Formula, Symmetry, Theory, Result
orthorhombic InHgNb3Ti3, "Pmm2, No. 25", PBEsol, ξ_clean 170 nm; λ × mean-squared phonon energy 197 meV²; superconducting gap variation over the Fermi surface 38 %; intrinsic London penetration depth 67 nm; logarithmic average phonon frequency ω_log 15.6 meV
tetragonal ordered CuSe0.5S0.5, "P-4m2, No. 115", PBEsol, ξ_clean 252 nm; λ × mean-squared phonon energy 187 meV²; superconducting gap variation over the Fermi surface 33 %; intrinsic London penetration depth 47 nm; logarithmic average phonon frequency ω_log 10.4 meV
rhombohedral In3Se4, "R-3m, No. 166", PBEsol, ξ_clean 2819 nm; λ × mean-squared phonon energy 54 meV²; intrinsic London penetration depth 69 nm; logarithmic average phonon frequency ω_log 8.9 meV
LuHg3, Cmcm, PBEsol, ξ_clean 1086 nm; λ × mean-squared phonon energy 33 meV²; intrinsic London penetration depth 42 nm; logarithmic average phonon frequency ω_log 6.5 meV
B2 LuMg, Pm-3m, PBEsol, ξ_clean 2901 nm; λ × mean-squared phonon energy 98 meV²; intrinsic London penetration depth 50 nm; logarithmic average phonon frequency ω_log 10.2 meV
orthorhombic Tc4AcSi2, "Cmmm, No. 65", PBEsol, ξ_clean 60 nm; λ × mean-squared phonon energy 365 meV²; superconducting gap variation over the Fermi surface 68 %; intrinsic London penetration depth 75 nm; logarithmic average phonon frequency ω_log 20.3 meV
orthorhombic ReSr3N4, "Fmm2, No. 42", PBEsol, ξ_clean 73 nm; λ × mean-squared phonon energy 560 meV²; superconducting gap variation over the Fermi surface 84 %; intrinsic London penetration depth 97 nm; logarithmic average phonon frequency ω_log 14.8 meV
tetragonal BeZr2, "I4/mcm, No. 140", PBEsol, ξ_clean 22 nm; λ × mean-squared phonon energy 445 meV²; superconducting gap variation over the Fermi surface 26 %; intrinsic London penetration depth 78 nm; logarithmic average phonon frequency ω_log 16.5 meV